Within r²SCAN, cleavage through a sheet of Co on Ru sites in the (0001) plane of Ru (P63/mmc) (7.9 Co per nm² or 1 per 2 primitive cells of the plane, neutral cell, cut between atomic planes 2.13 Å apart) is found to have a rigid separation energy (at a rigid opening of 2.2 Å) of 4.899 J/m² and a rigid separation energy (rigidly separated, far apart) of 5.377 J/m².
Within RPBE on r²SCAN geometries, Mg_{i} migration in TiB2 (titanium diboride) (P6/mmm) (remark: not checked against measurements; may not be converged with the cell's size) is found to have a solution energy at the highest saddle (against bulk Mg) of 12.22 eV.